According to r2SCAN, the Ag3Al (11-20) surface in R-3m, No. 166 (7.2 Å film) has a mean distance to the nearest neighbour of 2.727 Å, a distance between the film's outermost nuclei of 5.746 Å and a shortest distance between two atoms of 2.676 Å. At the SCAN level, a neutral native Ag interstitial in Ag2CdSnS4 in Pm, No. 6 (32-atom cell, from the pure elements) (remark: doubtful: it includes the strain energy of another functional's geometry) shows a formation energy of 0.6 eV. At the PBEsol level, the BaMgAu2Al2 (11-20) surface in P-3m1, No. 164 (9.0 Å film) shows a work function of 3.6 eV. According to PBEsol+DMFT, Al replacing B in LaCoBN in P4/nmm, No. 129 (1 in 8) has a largest lasting moment of a d shell in the paramagnet of 0.124 μB and a largest instantaneous moment of a d shell of 1.420 μB. At the HSE06 level, As replacing Si (site 4 of 11) in Si11C in P3m1, No. 156 (2.27% As) shows a density of states within about 0.4 eV of the Fermi level of 0.091 states/eV per atom. At the optB88-vdW level, Ga replacing Hg (next to 4 Te) in ordered HgSe0.2Te0.8 in I-4, No. 82 (1 in 15) shows a calculated gap between filled and empty levels of 0.000 eV. According to HISS, the Cu2GeO3 (010) surface in Cc, No. 9 (15.9 Å film) (remark: doubtful: it includes the strain energy of another functional's geometry) has a surface energy of 1.1 J/m2. At the PET-OMat-S (machine-learned potential) level, IrNi5Zn6 in Cmmm shows a volume of 12 Å³/atom. According to SCAN+rVV10, a neutral Sr vacancy in SrH2S2 in P-3m1, No. 164 (45-atom cell) has a net spin moment of the cell of 2 μB and a largest spin moment on one atom of 0.215 μB. At the PBEsol level, Pt replacing Ru in LaRuSi2 in P21/m, No. 11 (1 in 8) shows a substitution energy of -0.6 eV. At the r²SCAN+rVV10 level, the (001) surface of Tl2ReCl2Br4 in C2/m (11.8 Å film) (remark: not the ground state) shows an electron affinity of 4.7 eV. At the r2SCAN level, a neutral Hf vacancy in La2HfO5 in Cmcm, No. 63 (48-atom cell) shows a mean outward shift of the defect site's first shell of neighbours of 0.286 Å and a largest shift of a host atom of 0.446 Å. At the r2SCAN level, Br replacing S in KNaS in Pnma, No. 62 (1 in 8) shows a substitution energy of 1.4 eV. At the SevenNet-l3i5 (machine-learned potential) level, Zr3Nb2TaGe4 in P2/m, No. 10 shows a volume of 18 Å³/atom. According to HSE06, the (100) surface of Ni7As2Te in I4/mmm (7.6 Å film) has a density of states within about 0.2 eV of the Fermi level of 0.389 states/eV per atom. According to LDA, the Ba2CaFeO6 (110) surface in Fm-3m, No. 225 (5.8 Å film) has an electron affinity of 4.4 eV. According to PBEsol, CaMgSb in I4/mmm, No. 139 has a density of states within about 0.4 eV of the Fermi level of 0.224 states/eV per atom. At the r2SCAN level, Fe4ZnGa in C2/m, No. 12 shows a calculated band gap of 0.0 eV. At the AM05 level, BaOsF6 in R-3, No. 148 shows a largest spin moment on one atom of 1.425 μB. According to PBEsol, Sn replacing Si (site 4 of 4) in ordered Si3.5Ge2.5C in C2, No. 5 (1 in 21) has a substitution energy of 0.6 eV. According to AM05, Ga replacing Al (next to 8 Al, 2 Cu and 2 Ti) in TiAgCuAl9 in P4mm, No. 99 (1 in 36) (remark: doubtful: it includes the strain energy of another functional's geometry) has a substitution energy of 0.0 eV. According to r²SCAN+D3(BJ), AsTe2 in C2/m, No. 12 (remark: doubtful: it includes the strain energy of another functional's geometry) has a formation energy of 0.1 eV/atom. According to PBEsol, a neutral Co-on-Zn antisite in Mg2CoZn3 in R-3m, No. 166 (24-atom cell) has a density of states within about 0.4 eV of the Fermi level of 0.529 states/eV per atom, a spin polarisation near the Fermi level of -10.41 %, a net spin moment of the cell of 2.328 μB and a largest spin moment on one atom of 1.159 μB. At the r2SCAN level, a neutral Ag vacancy (site 4 of 4) in Ag4Al7 in P1, No. 1 (33-atom cell, Al-rich) shows a formation energy of 0.6 eV.